Calculations on an In atom (bonded to 5 O and 1 H; to 5 O without the defect; 1.88 Å from the defect) at interstitial H (charge -1; as H on metal; nearest metals Zn at 1.6 Å, In at 1.9 Å, Zn at 2.9 Å, In at 3.1 Å and Ga at 3.2 Å) in melt-quenched amorphous InGaZnO4 (quench rate 270 K/ps) with DFT (r2SCAN) (remark: such values missed their lab check, which had only other elements; a learned potential made the glass; usually not the lowest form at this charge) yield a C_Q (e²qQ/h) of ¹¹⁵In of -215 MHz and a quadrupolar asymmetry of 0.56.